{"compound": "orthorhombic Sb2Se3", "system": "nanosheet, 1L", "method": "PET-MAD-S 1.6+D3(BJ) (machine-learned potential)", "cleaving energy [J m-2]": 0.4}
{"compound": "ScIn2GaO6", "space_group": "R3", "system": "neutral In on the Ga site (In_Ga), calculated in a cell of 40 atoms", "method": "DFT-PBEsol", "mean radial displacement of the defect's first coordination shell (positive outward) [Å]": 0.120, "displacement d_max of the most displaced host atom [Å]": 0.162}